Calculated properties

1. the gas-phase reaction ZnH(nPr) → ZnH2 + propene: ωB97M(2)//PBE0-D3(BJ) (remark: not checked against measurements) enthalpy of reaction at 298 K 97.4 kJ/mol
2. gas-phase reaction As(OEt)3 + HF → AsF(OEt)2 + EtOH: ωB97M-V//PBE0-D3(BJ) (remark: not checked against measurements) enthalpy of reaction at 298 K -31.1 kJ/mol, Gibbs free energy of reaction at 298 K and 1 bar -40 kJ/mol, Gibbs free energy of reaction at 500 K and 1 bar -48 kJ/mol, Gibbs free energy of reaction at 700 K and 1 bar -56 kJ/mol